Simulation summary

formula	case	theory	remark	SD of E_form over sites (charge state 0) [eV]
low-density amorphous InGaZnO4 (4.75 g/cm³) with one O atom replaced by N	EF = E_CBM, μ referenced to ½N2 and ½O2	DD-PBE0	a learned potential made the glass; not checked against measurements, and a related check on crystals missed; a single hole may be bound too weakly	0.24